First-principles data

Crystal; Symmetry; System; Method; Remark; Relative energy vs. the P3m1 ordering with 9% heteroatomic pairs [meV atom⁻¹]
Cr2WMoN4; P3m1; P3m1 atomic arrangement with 14% mixed pairs; DFT (LDA); doubtful: it includes the strain energy of another functional's geometry; 4.184